First-principles data

Crystal  Space group  System  Theory  Remark  Result  observed
AlCl3  C2/m  -  PET-OMat-S+D3(BJ) (machine-learned potential)  -  heat of formation -1.83 eV atom⁻¹  formation enthalpy -704.2 kJ/mol (298.15 K)
MoW<sub>2</sub>Si<sub>6</sub>(100)  C2/m, no. 12  d<sub>slab</sub> = 11.8 Å  PBE  -  γ<sub>surf</sub> 2.41 J/m^2  -
SnGe(010)  P2<sub>1</sub>/m, no. 11  d<sub>slab</sub> = 4.4 Å, hydrogen termination  r2SCAN  -  electron affinity (EA) 3.41 eV  -
WSeTe  -  free-standing 2D crystal  PW91  doubtful  valence band maximum below the vacuum level 5.36 eV  -